Within transition-state theory on HSE06-D3(BJ)//r²SCAN+rVV10, the reaction [CH3S]* + HfCl4 → Cl* + [CH3S]HfCl3 at a full inhibitor layer of methanethiol (bound by MeSH + OH* → CH3S* + H2O; 3.3 per nm²), less one molecule per cell, on amorphous HfO<sub>2</sub> film surface with an areal OH density of 6.7/nm² (1.19 nm² cell, gas at 10 Pa) (remark: not checked against measurements; from a constrained structure, not a true saddle; in the adsorbed product the ligand only bridges to the surface; one patch of a glass that a learned potential made; the true top may be higher; with estimated vibrations) is found to have a log10(net TOF / s⁻¹) at 150 °C, without competing reactions of -2.1, a log10(net TOF / s⁻¹) at 250 °C, without competing reactions of -0.1 and a log10(net TOF / s⁻¹) at 350 °C, without competing reactions of 3.0.